Computed values

According to HSE06 on r²SCAN+rVV10 geometries, a bilayer of boron phosphide on WSSe (Se-W-S from the bottom) in AbA Ca stacking (sites lettered from the bottom, anions in capitals, strained to a common lattice) (remark: not checked against measurements) has a calculated bandgap of 1.4 eV.